{"compound": "reaction Ru(acac)(CO)* → Ru(acac)* + CO* on Al/Ru-terminated RuAl(110)", "system": "acac: acetylacetonate", "method": "r2SCAN+rVV10//rev-vdW-DF2", "remark": "the same calculation in rev-vdW-DF2 missed its lab check; the slab's lower magnetic state isn't used", "activation barrier from the adsorbed reactant [eV]": 0.59}
{"compound": "SiBr2N(CH3)2* dissociating to N(CH3)2* + SiBr2* on Si/Ti-terminated C54 TiSi2(131) in the a < b < c axis convention", "method": "rev-vdW-DF2", "remark": "this method missed its lab check; a bond is so stretched that an adsorbate may be little more than its pieces; only an estimate, as no saddle converged; a reactant or product has no intact minimum; further bonds break past the saddle", "activation barrier from the adsorbed reactant [eV]": 0.75}
{"compound": "elementary step CH2NH2* + * → CH2NH* + H* on NiAl(100) with Al termination", "method": "rev-vdW-DF2", "remark": "this method missed its lab check", "activation barrier from the adsorbed reactant [eV]": 0.93}
{"compound": "CH3OH(ads) → CH2OH(ads) + H(ads) on Ru(10-15) at a C2H5 precoverage of 5.9 nm⁻²", "system": "in-plane cell area 1.35 nm²", "method": "optB88-vdW//rev-vdW-DF2", "remark": "the same calculation in rev-vdW-DF2 missed its lab check on clean surfaces' barriers; the layer has a lower arrangement that the search missed; the barrier may be too high, as the path starts above the reactants' lowest state; the layer rearranges into a higher form than its reference, and a lower one may exist; the search may have missed a lower arrangement of the layer", "activation barrier from the adsorbed reactant [eV]": 1.24, "energy of the transition state relative to the gas-phase reactant [eV]": 0.74, "energy of the transition state less that on the clean surface, both relative to the gas [eV]": 1.25}
{"compound": "the reaction SiFCH3* → CH3* + SiF* on Si-terminated HfSi(210) (axes b < c < a)", "method": "RPBE//rev-vdW-DF2", "activation barrier from the adsorbed reactant [eV]": 1.38}
{"compound": "reaction Ti(N(CH3)2)2(NH3)(Cp)* → Ti(HN(CH3)2)(N(CH3)2)(NH2)(Cp)* on N/Ti-terminated TiN(100)", "method": "optB88-vdW//rev-vdW-DF2", "remark": "the same calculation in rev-vdW-DF2 missed its lab check; only an estimate, as no saddle converged; further bonds break past the saddle", "activation barrier from the adsorbed reactant [eV]": 1.22}
{"compound": "the reaction CHCCHCCH* → CHCCHCC* + H* on Ir(100)", "method": "rev-vdW-DF2", "remark": "this method missed its lab check", "activation barrier from the adsorbed reactant [eV]": 0.98}
{"compound": "elementary step SiBrCl2* + * → SiBrCl* + Cl* on Mo5Si3(110) with Si termination", "method": "rev-vdW-DF2", "remark": "this method missed its lab check", "activation barrier from the adsorbed reactant [eV]": 0.31}
{"compound": "Rh(PF3)* → Rh* + PF3* step on a RhAl(110) surface terminated by both Al and Rh and precovered with 4.0 Al(CH3) per nm²", "system": "in-plane cell area 1.01 nm²", "method": "optB88-vdW//rev-vdW-DF2", "remark": "the same calculation in rev-vdW-DF2 missed its lab check on clean surfaces' barriers", "activation barrier from the adsorbed reactant [eV]": 0.96, "reverse activation barrier from the separately adsorbed products [eV]": 1.19, "energy of the transition state less that on the clean surface, both relative to the gas [eV]": -1.35}
{"compound": "the reaction AlH(CH3)2* → Al(CH3)2* + H* on Al-terminated Al3Ta(110) precovered with 17.9 Ta per nm²", "system": "1.4 nm² cell", "method": "RPBE//rev-vdW-DF2", "remark": "it may split as it lands", "activation barrier from the adsorbed reactant [eV]": 0.11}
{"compound": "reaction PH* → H* + P* on Al/Cu-terminated θ-CuAl2(101)", "method": "rev-vdW-DF2", "remark": "this method missed its lab check", "activation barrier from the adsorbed reactant [eV]": 0.51}
{"compound": "elementary step Al(CH3)BrCl* → Al(CH3)Br* + Cl* on D0₂₃-type ZrAl3(110) with Al termination", "method": "optB88-vdW//rev-vdW-DF2", "remark": "the same calculation in rev-vdW-DF2 missed its lab check", "activation barrier from the adsorbed reactant [eV]": 0.15, "energy of the transition state relative to the gas-phase reactant [eV]": -1.82}
{"compound": "scission of surface-bound WO2(C2H5)Cl into surface-bound WO2Cl and C2H5 on W(110)", "method": "RPBE//rev-vdW-DF2", "activation barrier from the adsorbed reactant [eV]": 0.86}
{"compound": "the reaction Si2Cl6* → 2 SiCl3* on Si-terminated CoSi2(111) precovered with 0.7 iPr-dad per nm²", "system": "1.49 nm² cell, iPr-dad: 1,4-diisopropyl-1,4-diazabutadiene", "method": "optB88-vdW//rev-vdW-DF2", "remark": "the same calculation in rev-vdW-DF2 missed its lab check on clean surfaces' barriers; only an estimate, as no saddle converged", "activation barrier from the adsorbed reactant [eV]": 1.21, "energy of the transition state relative to the gas-phase reactant [eV]": 0.30}
{"compound": "the reaction C2H4* → CH2CH* + H* on Al-terminated Ni2Al3(10-11)", "method": "RPBE//rev-vdW-DF2", "activation barrier from the adsorbed reactant [eV]": 1.43, "energy of the transition state relative to the gas-phase reactant [eV]": 0.26}
{"compound": "reaction Mo(CH2CHCH2)Cp(CO)2* → Mo(CH2CCH2)Cp(CO)2* + H* on Mo(111)", "method": "optB88-vdW//rev-vdW-DF2", "remark": "the same calculation in rev-vdW-DF2 missed its lab check; the barrier may be far too high, as the path may not begin at the reactant's lowest pose", "activation barrier from the adsorbed reactant [eV]": 0.85, "energy of the transition state relative to the gas-phase reactant [eV]": -3.76}
{"compound": "reaction Cu(hfac)(vtms)* → Cu(hfac)* + vtms* on Cu(111)", "system": "hfac: hexafluoroacetylacetonate, vtms: vinyltrimethylsilane, SiC5H12", "method": "r2SCAN+rVV10//rev-vdW-DF2", "remark": "the same calculation in rev-vdW-DF2 missed its lab check; only an estimate, as no saddle converged", "activation barrier from the adsorbed reactant [eV]": 0.59, "energy of the transition state relative to the gas-phase reactant [eV]": -1.10}
{"compound": "the reaction Co(CH2CHCH2)(CO)3* → Co(CH2CHCH)(CO)3* + H* on Co/Si-terminated CoSi(100) precovered with 6.4 Cl per nm²", "system": "1.56 nm² cell", "method": "r2SCAN+rVV10//rev-vdW-DF2", "remark": "the same calculation in rev-vdW-DF2 missed its lab check on clean surfaces' barriers; the surface itself rearranges; the energy of spin polarization is rev-vdW-DF2's; the layer rearranges into a higher form than its reference, and a lower one may exist; the barrier may be too high, as the path starts above the reactants' lowest state; the slab's lower magnetic state isn't used", "activation barrier from the adsorbed reactant [eV]": 0.81}
{"compound": "surface reaction Al(CH3)3I* → Al(CH3)3* + I* over η2-CuAl(001) (Al/Cu termination, b < c < a setting)", "method": "RPBE//rev-vdW-DF2", "remark": "only an estimate, as no saddle converged", "activation barrier from the adsorbed reactant [eV]": 0.40}
{"compound": "reaction Ni(Me-amd)2* → Ni(Me-amd)* + Me-amd* on Ni/Si-terminated NiSi(111) precovered with 2.6 H per nm²", "system": "1.54 nm² cell, Me-amd: N,N'-dimethylacetamidinate", "method": "r2SCAN+rVV10//rev-vdW-DF2", "remark": "the same calculation in rev-vdW-DF2 missed its lab check on clean surfaces' barriers; the saddle has no imaginary mode on a rigid slab", "activation barrier from the adsorbed reactant [eV]": 0.38, "energy of the transition state relative to the gas-phase reactant [eV]": -4.57, "energy of the transition state less that on the clean surface, both relative to the gas [eV]": 0.52}
{"compound": "the reaction CH3* → CH2* + H* on Si-terminated PtSi(011) (axes b < a < c) precovered with 3.8 CH3 per nm²", "system": "1.58 nm² cell", "method": "r2SCAN+rVV10//rev-vdW-DF2", "remark": "the same calculation in rev-vdW-DF2 missed its lab check on clean surfaces' barriers", "activation barrier from the adsorbed reactant [eV]": 1.91, "reverse activation barrier from the separately adsorbed products [eV]": 1.24, "energy of the transition state less that on the clean surface, both relative to the gas [eV]": 0.03}
{"compound": "bond scission of adsorbed CF3C(O)2CC(CF3)O that gives CF3C(O)CC(CF3)O* and O* on rhodium (100)", "method": "r2SCAN+rVV10//rev-vdW-DF2", "remark": "the same calculation in rev-vdW-DF2 missed its lab check", "activation barrier from the adsorbed reactant [eV]": 0.27}
{"compound": "Hf(NH3)Cl(ads) → Hf(NH3)(ads) + Cl(ads) on HfN(100) with mixed Hf/N termination", "method": "RPBE//rev-vdW-DF2", "activation barrier from the adsorbed reactant [eV]": 0.65}
{"compound": "the reaction NiCp(NO)* → Ni(Cp)* + NO* on Ni-terminated δ-Ni2Si(100) (axes b < a < c) precovered with 7.6 H per nm²", "system": "1.05 nm² cell", "method": "r2SCAN+rVV10//rev-vdW-DF2", "remark": "the same calculation in rev-vdW-DF2 missed its lab check on clean surfaces' barriers; the layer rearranges into a higher form than its reference, and a lower one may exist", "activation barrier from the adsorbed reactant [eV]": 0.57, "energy of the transition state relative to the gas-phase reactant [eV]": -2.12, "energy of the transition state less that on the clean surface, both relative to the gas [eV]": 0.48}
{"compound": "decomposition of AlH(CH3)2* to Al(CH3)2* + H* over Al/Sc-terminated Al3Sc(111) in the presence of coadsorbed CH3 (8.6 nm⁻²)", "system": "in-plane cell area 1.16 nm²", "method": "RPBE//rev-vdW-DF2", "activation barrier from the adsorbed reactant [eV]": 1.46, "reverse activation barrier from the separately adsorbed products [eV]": 1.08, "energy of the transition state relative to the gas-phase reactant [eV]": 1.49}
{"compound": "scission of surface-bound Ni(CH3)Cl into surface-bound NiCl and CH3 on Ni(111)", "method": "optB88-vdW//rev-vdW-DF2", "remark": "the same calculation in rev-vdW-DF2 missed its lab check", "activation barrier from the adsorbed reactant [eV]": 0.45}
{"compound": "elementary step AlH(CH3)2* → AlH(CH3)* + CH3* on IrAl(110) (Al/Ir termination) precovered with 2.9 CH2CHCH2 per nm²", "system": "in-plane cell area 1.02 nm²", "method": "optB88-vdW//rev-vdW-DF2", "remark": "the same calculation in rev-vdW-DF2 missed its lab check on clean surfaces' barriers; the barrier may be far too high, as the path may not begin at the reactant's lowest pose", "activation barrier from the adsorbed reactant [eV]": 1.16, "energy of the transition state relative to the gas-phase reactant [eV]": -1.65, "energy of the transition state less that on the clean surface, both relative to the gas [eV]": 0.71}
{"compound": "MoCl4–Cl bond-breaking step MoCl5* → MoCl4* + Cl* on Si-terminated Mo3Si(110) with 3.0 N(CH3)2 nm⁻² preadsorbed", "system": "in-plane cell area 1.35 nm²", "method": "r2SCAN+rVV10//rev-vdW-DF2", "remark": "the same calculation in rev-vdW-DF2 missed its lab check on clean surfaces' barriers; the layer rearranges into a higher form than its reference, and a lower one may exist", "activation barrier from the adsorbed reactant [eV]": 0.26, "energy of the transition state relative to the gas-phase reactant [eV]": -3.20, "energy of the transition state less that on the clean surface, both relative to the gas [eV]": 0.35}